Task: estimate the r2SCAN result for orthorhombic ZrTa<sub>2</sub>P (Cmcm).
Answer: mean Bader basin volume (Zr) 14.8 Å³, mean Bader basin volume (Ta) 18.4 Å³ and mean Bader basin volume (P) 18.3 Å³

Q: What does r2SCAN give for monoclinic Ca<sub>5</sub>PdO<sub>6</sub> (C2/m)?
A: The largest spin moment within a sphere is 1.24 μB.

Q: What does r2SCAN give for monoclinic Y<sub>2</sub>Ni<sub>7</sub>Zn<sub>3</sub> (P2/m)?
A: The nearest neighbours (Ni–Ni) is 2.41 Å, the nearest neighbours (Ni–Zn) is 2.43 Å and the nearest neighbours (Y–Ni) is 2.75 Å.

Task: estimate the r²SCAN+rVV10 result for cubic La<sub>3</sub>CBi (Pm-3m).
Answer: interband ε2 (0.5 eV) 4.5, interband ε2 (0.75 eV) 35, interband ε2 (1 eV) 27, interband ε2 (1.25 eV) 13, interband ε2 (1.5 eV) 7.7 and interband ε2 (2 eV) 5.6